First-principles data

F⁻ formation from gaseous BF2(OH) by electron-induced ion-pair dissociation, leaving BF(OH)⁺
functional: ωB97M-V//ωB97X-D3(BJ)
remark: not checked against measurements
thermochemical onset at 0 K: 11.43 eV

gas-phase ion-pair formation e⁻ + Pd(allyl)H → PdH⁻ + allyl⁺ + e⁻
functional: CCSD(T)//ωB97X-D3(BJ)
remark: not checked against measurements
thermochemical onset at 0 K: 9.08 eV

the gas-phase ion-pair formation e⁻ + SeMe2 → SeMe⁻ + CH3⁺ + e⁻
functional: PBE0-D3(BJ)//ωB97X-D3(BJ)
remark: not checked against measurements
thermochemical onset at 0 K: 10.95 eV

gas-phase reaction e + SnOF2 → SnOF + F⁺ + 2e
functional: B2GP-PLYP-D3(BJ)//ωB97X-D3(BJ)
remark: not checked against measurements
thermochemical onset at 0 K: 21.10 eV